First-principles data

Task: estimate the scalar-relativistic r²SCAN result for an isolated system of one neutral boron atom and one neutral technetium atom (lowest electronic state found, positive if the Tc end is positive).
Answer: dipole moment (1.5 Å apart) 3.83 D

Q: What does ωB97M-V without VV10//ωB97X-D3(BJ) give for gaseous MoClI (name: chloroiodomolybdenum)?
A: The dipole moment is 2.76 D.